Calculated properties

We ran PBE0-D3(BJ)//ωB97X-D3(BJ) on the gas-phase dissociative ionization e⁻ + Co(EtCp)2 → Co(EtCp) + EtCp⁺ + 2 e⁻ (remark: not checked against measurements; a ground state's spin is unsure) and found that its thermochemical threshold Eth(0 K) is 11.43 eV. We ran r2SCAN-D4//ωB97X-D3(BJ) on the gas-phase dissociative ionization e⁻ + Nb(O)Me3 → Nb(O)Me2 + CH3⁺ + 2 e⁻ (remark: not checked against measurements) and found that its thermochemical threshold Eth(0 K) is 13.10 eV. We ran ωB97M-V//ωB97X-D3(BJ) on the gas-phase DI channel e⁻ + AsF₂Cl → 2e⁻ + AsFCl⁺ + F (remark: not checked against measurements) and found that its thermochemical threshold Eth(0 K) is 13.51 eV. We ran ωB97M-V//ωB97X-D3(BJ) on the gas-phase ion-pair formation e⁻ + CuCp(NMe3) → CuCp⁻ + NMe3⁺ + e⁻ (remark: not checked against measurements; a structure keeps a stray imaginary mode) and found that its thermochemical threshold Eth(0 K) is 8.52 eV. When dissociative electron attachment to gas-phase SbHF yielding H⁻ and SbF is calculated with ωB97M-V//ωB97X-D3(BJ) (remark: not checked against measurements), the thermochemical threshold Eth(0 K) is 1.80 eV. We ran CCSD(T)//ωB97X-D3(BJ) on the gas-phase dissociative electron attachment e⁻ + B(vinyl)2 → B(vinyl)⁻ + C2H3 (remark: not checked against measurements) and found that its thermochemical threshold Eth(0 K) is 3.29 eV. When the gas-phase dissociative electron attachment e⁻ + BCl2(NCO) → BCl(NCO)⁻ + Cl is calculated with B2GP-PLYP-D3(BJ)//ωB97X-D3(BJ) (remark: not checked against measurements), the thermochemical threshold Eth(0 K) is 3.82 eV. When the gas-phase DI channel e⁻ + S₂F₂ → 2e⁻ + SSF⁺ + F (parent molecule: disulfur difluoride) is calculated with B2GP-PLYP-D3(BJ)//ωB97X-D3(BJ) (remark: not checked against measurements), the thermochemical threshold Eth(0 K) is 12.26 eV.